Calculated properties

Calculations on the reaction Ru(acac)2(CO)2 → Ru(acac)2(CO)* + CO* (Ru(acac)2(CO)2 = bis(acetylacetonato)dicarbonylruthenium) at a full inhibitor layer of acetylacetone (enol) (bound by Hacac → C5H7O2* + ½ H2; 2.5 per nm²) on bare Ru(0001) (1.57 nm² cell) with rev-vdW-DF2//r2SCAN+rVV10 (remark: not checked against measurements; other bonds change too) yield a reaction energy to the adsorbed products, relative to the separated reactants of 0.63 eV.
Calculations on the reaction Ru(tmm)(CO)3 → Ru(tmm)(CO)2* + CO (Ru(tmm)(CO)3 = tricarbonyl(trimethylenemethane)ruthenium) at a full inhibitor layer of (dimethylamino)dimethyl(octyl)silane (bound by SiMe2(nOct)(NMe2) + H* → SiC10H23* + C2H7N; 2.8 per nm²), less one molecule per cell, on a-SiO₂ with a surface OH coverage of 4.1 per nm² (slab cell with a surface area of 1.45 nm²) with r2SCAN+rVV10 (remark: not checked against measurements; one patch of a glass that a learned potential made; the reference layer relaxed to a lower form; the slab has a lower form) yield a reaction energy to the adsorbed products, relative to the separated reactants of 0.89 eV.